DFT results

Within HISS, Re at the Si position in 4H-silicon carbide (Si(k) site, total magnetization 2 μ_B (q = +1) and 1 μ_B (q = 0)) (remark: such barriers missed their lab check, and real ones can be far lower) is found to have a Marcus-theory energy barrier to electron capture, initial charge +1 of 1.11 eV.
An O atom (bonded to 1 In and 2 Ga; 2.81 Å from the defect) at an O vacancy holding one H (charge -1; as H on metal; the missing O was bonded to 1 In and 2 Ga; nearest metals Ga at 1.9 Å, Ga at 2.1 Å, In at 2.2 Å, In at 3.5 Å and Ga at 3.7 Å) in amorphous In-Ga oxide (In:Ga = 1:1) was studied in r²SCAN (remark: such values missed their lab check; a learned potential made the glass; metals trap two of the electrons, and in HSE06 such forms are almost never as stable as charge +1), where its C_Q(¹⁷O) equals 5.05 MHz and its asymmetry parameter η of the electric field gradient tensor equals 0.25.
Within CCSD(T)//ωB97X-D3(BJ), the gas-phase dissociative ionization e⁻ + SiH(OSiH3) → SiH + SiH3O⁺ (rearranged) + 2 e⁻ (remark: not checked against measurements) is found to have a thermochemical threshold at 0 K of 11.48 eV.
Ni-site P at the coincidence interface of NiAl(110) on O-terminated α-quartz SiO₂(0001) (most compressed Ni site, solute density 1/1.74 nm⁻², coincidence cell 15:8, twist 30°, ε(SiO₂) = 2.9%, 0.8%) was studied in r²SCAN (remark: not checked against measurements; an idealized interface, with no sites tried inside the SiO2; the partner has distorted; the solute relaxes over 1 Å off that site), where its segregation energy relative to a substitutional site in bulk NiAl (negative = favorable segregation) equals -1.72 eV.
The reaction HfCp(OMe)3 → C8H13HfO3* + H* (by C-H scission; HfCp(OMe)3 = (cyclopentadienyl)trimethoxohafnium) at a full inhibitor layer of acetic acid (bound by AcOH → C2H3O2* + ½ H2; 7.4 per nm²), less one molecule per cell, on clean W(110) (at a gas pressure of 10 Pa, in a 1.48 nm² simulation cell) was studied in transition-state theory on r2SCAN+rVV10 (remark: not checked against measurements; other bonds change too; with estimated vibrations), where its lg(k_rev/s⁻¹), T = 250 °C equals -3.5.
Within r2SCAN+rVV10, a free-standing HfO₂ slab (parent phase: antipolar orthorhombic Pbca, orientation: (010), cation layers: 6) (planes indexed using lattice constants 10.0, 5.2, 5.0 Å, after adsorption of 5 H₂O on each face of the 50 Å² cell) (remark: not checked against measurements) is found to have an average bond length of 3-fold coordinated surface O of 2.11 angstrom, an average Bader charge of 3-fold coordinated surface O of -1.33 e, an average M–OH bond length for surface OH coordinated to 1 cation of 2.09 angstrom, an average q_Bader of surface OH bound to 1 cation of -0.69 e, a mean cation–OH bond distance for 2-fold coordinated OH at the surface of 2.14 angstrom and a mean Bader charge q_B of surface OH species shared by 2 metal centres of -0.67 e.
the capture of a free electron by vapor-phase AgCl(PH₃) with dissociation to AgCl⁻ + PH₃ was studied in CCSD(T)//ωB97X-D3(BJ) (remark: not checked against measurements), where its thermochemical threshold at 0 K equals -0.18 eV.
a shorted MFM stack of NiAl(110)/o-ZrO₂(001) (Pca21)/NiAl(110) (thickness 8 cation planes, CsCl-structured NiAl strained in plane to the ferroelectric, atomically sharp interfaces, monodomain, polarization with respect to the cubic fluorite phase) was studied in LDA on r2SCAN+rVV10 geometries (remark: the same calculation in r2SCAN+rVV10 missed its lab check; the electrode is strained by up to 7.8%; an electrode reconstructed; includes any change in the interface's bonding), where its n-type Schottky barrier for P away from the electrode relative to P toward it equals 0.33 eV.
(benzene)(1,3-cyclohexadiene)ruthenium adsorbed on amorphous MoO₃ slab with a surface OH density of 4.1 per nm², modeling the native oxide on molybdenum (1.46 nm² surface unit cell) was studied in transition-state theory on optB88-vdW//r2SCAN+rVV10 (remark: not checked against measurements; one patch of a glass that a learned potential made), where its Arrhenius parameter E_a of molecular desorption at 250 °C equals 1.75 eV, its log10(k_des/s⁻¹) for molecular desorption at 150 °C equals -2.5, its log10(k_des/s⁻¹) for molecular desorption at 250 °C equals 1.5, its log10(k_des/s⁻¹) for molecular desorption at 350 °C equals 4.2 and its log10(k_des/s⁻¹) for molecular desorption at 450 °C equals 6.1.
The etch step (*Si)(*SiH)2SiF + HF(g) + HF(g) → (*SiH)2SiF2 + *SiH + HF(g) (HF breaking the Si-Si back bond, with a second HF as the proton's relay) on Si(110), with one H on each top Si atom (1.25 nm² cell) was studied in transition-state theory on HSE06-D3(BJ)//r2SCAN+rVV10 with a ωB97M-V cluster correction (remark: r2SCAN+rVV10 missed its lab check on barriers), where its common logarithm of the rate coefficient in s⁻¹ for crossing the barrier from the adsorbed state at 25 °C equals -19.3, its common logarithm of the rate coefficient in s⁻¹ for crossing the barrier from the adsorbed state at 250 °C equals -5.6 and its common logarithm of the rate coefficient in s⁻¹ for crossing the barrier from the adsorbed state at 600 °C equals 1.8.
Bis(acetylacetonato)dioxomolybdenum adsorbed on clean Mo(110) (1.54 nm² surface unit cell) was studied in optB88-vdW//r2SCAN+rVV10 (remark: not checked against measurements; the adsorbed molecule has a nearly broken bond), where its molecular adsorption energy, E(surface + molecule) − E(surface) − E(molecule) equals -5.69 eV.
the reaction Mo(OH)Cl* → MoCl* + OH* on Mo/N-terminated β-Mo2N(001) was studied in r2SCAN+rVV10//rev-vdW-DF2 (remark: this method puts whole depositions too far uphill), where its ΔE of reaction with adsorbates at infinite separation equals 0.80 eV.
A Ga atom (bonded to 4 O; 3.91 Å from the defect) at interstitial H (charge +1; as a hydroxyl; nearest metals Ga at 2.5 Å, In at 2.7 Å, Zn at 2.7 Å, In at 2.9 Å and Ga at 2.9 Å) in a-In–Ga–Zn–O with cation ratio In:Ga:Zn = 1:2:1 was studied in r²SCAN (remark: such values missed their lab check; a learned potential made the glass; the sign means little, as η is near 1), where its ⁷¹Ga NMR quadrupolar coupling parameter C_Q equals -13.1 MHz and its asymmetry parameter η of the electric field gradient tensor equals 0.95.
a single Cu adatom on TiN(111) with 1 ML of O occupying the sites of the next N layer was studied in transition-state theory on r2SCAN+rVV10 (remark: this method missed its lab check on barriers; an idealized termination; only a scale, as the barrier is under 3 kT), where its single-path hopping rate in the most favourable direction at 400 °C equals 1.7e+11 s⁻¹.
Within RPBE//rev-vdW-DF2, the reaction SiH2N(C(CH3)(NCH(CH3)2))(CH(CH3)2)* → iPr-amd* + SiH2* on Si-terminated CoSi2(111) (iPr-amd: N,N'-diisopropylacetamidinate) (remark: not checked against measurements) is found to have a ΔE of reaction with adsorbates at infinite separation of 0.39 eV.
the C₂H₆* → C₂H₅* + H* step on the Si-terminated RhSi(011) slab (MnP prototype, axes b < a < c) was studied in harmonic transition-state theory on RPBE//rev-vdW-DF2, where its log10 of the reverse rate constant in s⁻¹ at 300 °C, per site at unit coverages equals 0.3 and its log10 of the reactive sticking coefficient at 300 °C equals -15.0.
Within harmonic transition-state theory on RPBE//rev-vdW-DF2, the Al(C₂H₅)₂* + TaBr₅* → Al(C₂H₅)₂Br* + TaBr₄* step on the (110) surface of Al₃Ta with Al termination is found to have a log10 of the reverse rate constant in s⁻¹ at 300 °C, per site at unit coverages of -1.6.
an isolated pair of neutral Sc and Sb atoms (lowest electronic state found, head-on collision, by centre-of-mass energy) was studied in scalar-relativistic PBE0 (remark: not checked against measurements), where its minimum approach distance at an energy of 1 eV equals 2.010 angstrom, its minimum approach distance at an energy of 3 eV equals 1.907 angstrom, its minimum approach distance at an energy of 10 eV equals 1.702 angstrom, its minimum approach distance at an energy of 30 eV equals 1.439 angstrom, its minimum approach distance at an energy of 100 eV equals 1.134 angstrom and its minimum approach distance at an energy of 300 eV equals 0.855 angstrom.
rock-salt Al₀.₈₃Sc₀.₁₇N doped with 16.7 at.% In (cation basis) (σ = 0, single SQS configuration, Al₃₂Sc₈In₈N₄₈) was studied in LDA (remark: not checked against measurements), where its a lattice parameter equals 4.212 angstrom.
Within HSE, C at the Al position complexed with interstitial O in alpha-aluminum oxide (charge +2, spin 1/2, about C1 symmetry, nucleus: Al with 6 O at 1.85 to 1.99 Å, 1.86 Å from the atom with the most spin) (remark: the isotropic part lacks core polarization) is found to have a smallest-magnitude principal value of the ²⁷Al hyperfine tensor of -16.6 MHz, an aluminum-27 A-tensor principal value ranked second by magnitude of -21.1 MHz and a principal ²⁷Al hyperfine coupling of largest magnitude of -21.2 MHz.
The reaction O-H* + AlMe3 → O-AlMe2* + CH4 (first ligand exchange) on amorphous InGaZnO₄ with 6.9×10¹⁴ OH/cm² (surface cell area 1.16 nm²) was studied in r2SCAN+rVV10 (remark: one patch of a glass that a learned potential made), where its d(Al-O) of the new bond, product equals 1.82 angstrom.
vacancy-compensated Sc-doped Pca2₁ Hf₀.₅Zr₀.₅O₂, Sc on 12.5% of cation sites and vacancies on 3.12% of O sites (σ = 0, Hf₁₄Zr₁₄Sc₄O₆₂ SQS (one configuration), homogeneous P reversal through P4_2/nmc) was studied in r2SCAN+rVV10 (remark: not checked against measurements), where its barrier height for polarization switching equals 24.7 meV per formula unit, its ΔE between final and initial polarization states, E_final − E_initial, with dopants kept on their original sites equals 7.3 meV per formula unit and its P_s = ΔP/2 along the c axis equals 41.7 μC/cm².
Within a collision-limit estimate on PBE0-D3(BJ) with Lindemann falloff, the gas-phase reaction cyclo[C(CH3)CH2CH2CHCHCH] → cyclo[C(CH3)CHCH2CHCHCH] + H (remark: not checked against measurements) is found to have a log10 of an upper bound on the rate constant in s⁻¹ at 300 °C, in 100 Pa of N₂ of -10.6.
Within PBEsol ΔSCF on r2SCAN+rVV10 geometries, a Si atom (bonded to 3 Ru of the surface) of reacted SiH2I2 (split into Si (on Ru), 2 × H (on Ru) and 2 × I (on Ru)) on clean Ru(0001) (at a coverage of 0.99/nm²) (remark: not checked against measurements; other products may be lower) is found to have a binding-energy shift ΔE_B of the Si 2p3/2 level from that of Si bound to 2 H and 2 I in gaseous SiH₂I₂ after addition of the adsorbate-free surface's work function φ of -4.08 eV.
Within rev-vdW-DF2, the reaction Hf(N(CH₃)₂)(NH)* → Hf(NH)* + N(CH₃)₂* on Hf/N-terminated HfN(100) (remark: this method puts whole depositions too far uphill; the program warned about an electronic state) is found to have a ΔE of reaction with adsorbates at infinite separation of 1.08 eV.
Within r²SCAN, O trapped at a vacancy of Al in Ti2AlC (space group P63/mmc) (O next to 3 Ti) (remark: rough, from a coarse k-mesh) is found to have a relaxation volume of -0.9 Å3.
Sb on Zn's site in wurtzite ZnO (space group P63mc) (in its lowest form at each charge) was studied in HSE (remark: not checked against measurements), where its Fermi level above E_V at which the stable charge state changes between +3 and +1, for a hydrostatic volume change of -1.5% equals 1.498 eV, its Fermi level above E_V at which the stable charge state changes between +3 and +1, for a hydrostatic volume change of +1.5% equals 1.605 eV, its defect level E(+3/+1) − E_v in the most stable orientation, uniaxially stressed along [100] to -1% strain equals 1.500 eV and its defect level E(+3/+1) − E_v in the most stable orientation, uniaxially stressed along [100] to +1% strain equals 1.544 eV.
The reaction O-H* + Hf(MeCp)2Me(OMe) → O-Hf(MeCp)2(OMe)* + CH4 (Hf(MeCp)2Me(OMe) = methoxo(methyl)bis(methylcyclopentadienyl)hafnium) at a full inhibitor layer of (dimethylamino)trimethylsilane (bound by SiMe3(NMe2) + H* → SiC3H9* + C2H7N; 2.8 per nm²), less one molecule per cell, on amorphous SiO₂ with 4.1 OH per 100 Å² of surface (at a gas pressure of 10 Pa, in a 1.45 nm² simulation cell) was studied in transition-state theory on r2SCAN+rVV10 (remark: not checked against measurements; one patch of a glass that a learned potential made; the slab has a lower form; with estimated vibrations), where its log10 of the site-normalized net reaction rate in s⁻¹ at 150 °C, with competing channels neglected equals -7.5, its log10 of the site-normalized net reaction rate in s⁻¹ at 250 °C, with competing channels neglected equals -6.8 and its log10 of the site-normalized net reaction rate in s⁻¹ at 350 °C, with competing channels neglected equals -6.3.
Y(Hf) substitutional point defect at the 180° domain wall with (110) wall plane in FE orthorhombic Pca2_1 Hf₀.₅Zr₀.₅O₂ (with the tetragonal pattern reversed and the polar layers in register, cations ordered in planes that alternate along c, charge -1, defect at (0, 0, 0) of the non-polar parent's cell, one defect per 74 Å² of wall, wall moving with oxygen crossing the cation plane) was studied in r2SCAN+rVV10 (remark: not checked against measurements; depends on the cell's width), where its pristine-wall migration barrier for the same area of wall equals 0.245 eV.
the aqueous oxidation of the Ge-H bond of GeH(GeH3)2-H (a cluster model of germanium) by HOCl (3 further explicit waters, etchant at 1 mol/L, one-step oxidation) was studied in ωB97M-V/SMD//B3LYP-D4 (remark: this method missed its lab check), where its complexation free energy at 25 °C (reactant complex minus separated reactants) equals 27.7 kJ mol⁻¹, its Gibbs energy of the transition state relative to the separated reactants (Ge-O forms, H-O forms, Ge-H breaks and O-Cl breaks, 25 °C) equals 125.8 kJ/mol and its Gibbs energy ΔG of the post-reactive complex relative to the reactants at infinite separation (25 °C) equals -304.1 kJ mol⁻¹.
An In atom (bonded to 5 O at 2.10 to 2.15 Å) in a-In–Ga–Zn–O with cation ratio In:Ga:Zn = 5:1:3 (pristine structure from quench run 1) was studied in HSE06 on r2SCAN geometries (remark: such values missed their lab check, which had only other elements; a learned potential made the glass), where its ¹¹⁵In NQCC (C_Q) equals -157 MHz.
the step from cyclo[C(CHCH₃)CHCHCHCH]* and O* (initial state) to cyclo[C(CHCH₂)CHCHCHCH]* and OH* (final state) on the Co(0001) facet was studied in harmonic transition-state theory on r2SCAN+rVV10//rev-vdW-DF2 (remark: the same calculation in rev-vdW-DF2 missed its lab check on barriers), where its log10 of the forward rate constant in s⁻¹ at 200 °C, per site at unit coverages equals 7.8, its log10 of the forward rate constant in s⁻¹ at 300 °C, per site at unit coverages equals 8.7, its log10 of the forward rate constant in s⁻¹ at 400 °C, per site at unit coverages equals 9.3 and its log10 of the reverse rate constant in s⁻¹ at 300 °C, per site at unit coverages equals 6.1.